DFT results

Within rev-vdW-DF2, an adlayer of N(CH$_{3}$)$_{2}$ on the Si termination of TaSi$_{2}$(10$\bar{1}$2) (1.53 nm² cell) (remark: the surface itself rearranges; a forced packing, past saturation; may be far too high, as forms that rebuild the surface were set aside) is found to have a work function (7.9 per nm²) of 2.95 eV and a mean Bader charge per adsorbate (7.9 per nm²) of -0.81 e.